Computed values

Task: estimate the r²SCAN result for CaAlGaTe4 [Ama2].
Answer: volume per atom 32.1 A^3/atom

Q: What does r²SCAN give for orthorhombic ZrRhPdAg [Pmmm]?
A: The electronic density of states near the Fermi level (within about 0.2 eV) is 0.200 states/eV per atom and the average band velocity magnitude at EF is 4.135 10⁵ m/s.

Q: What does HSE give for rhombohedral Cs₄BeBi₂ [R3̄m]?
A: The computed electronic band gap is 1.16 eV.

Q: What does GGA-PBEsol give for tetragonal CsLi₂TaS₄ [I4̄2m]?
A: The computed electronic band gap is 2.38 eV.

Q: What does r²SCAN give for tetragonal CaYSe₂ [P4/mmm]?
A: The bulk modulus is 68 GPa.

Q: What does HSE give for NbNi4 [I4/m]?
A: The electronic density of states near the Fermi level (within about 0.2 eV) is 0.588 states/eV per atom.

Q: What does PBEsol on HSE06 bands with spin–orbit coupling give for cubic InN ((001) in-plane biaxial strain of +0.8%)?
A: The electron mobility (directional average, 300 K) is 11920 cm²/(V s), the average electron mobility in the strained plane at room temperature is 11500 cm²/(V s), the mobility of electrons along the normal to the strained plane at room temperature is 12770 cm²/(V s), the μh (300 K, directional average) is 126.8 cm²/(V s) and the mean mobility of holes parallel to the strained plane at room temperature is 110.0 cm²/(V s).
Measurements on unstrained InN (wurtzite, P63mc) find a hole mobility of 30 cm²/(V s) (300 K). Measurements on unstrained InN (zincblende, F-43m) find an electron mobility of 220 cm²/(V s) (300 K).

Q: What does HSE give for rhombohedral InScO₂ [R3̄m] (remark: without LO-TO splitting)?
A: The highest Γ-point phonon frequency is 608 1/cm.

Task: estimate the GGA-PBEsol result for hexagonal ErPt₅ [P6/mmm].
Answer: net magnetization 0.44 μ_B/atom

Task: estimate the r2SCAN+SOC result for tetragonal BaAuZnGe₂ [I4mm].
Answer: electronic density of states near the Fermi level (within about 0.2 eV) 0.315 states/eV per atom

Q: What does GGA-PBEsol give for wurtzite MgS [P6₃mc]?
A: The largest normal-mode wavenumber at the simulation cell's Brillouin-zone center is 343.8 1/cm.

Task: estimate the PET-OMat-S (machine-learned potential) result for triclinic Mn₃HgTe₄ [P1].
Answer: bulk modulus 34 GPa